formula; space group; method; mass density [g/cm3]; energy relative to the most stable decomposition products [meV atom⁻¹]; crystal binding energy relative to isolated atoms [eV per atom]
AlSe; P-6m2, no. 187; r2SCAN+rVV10; 3.52; 11; 4.04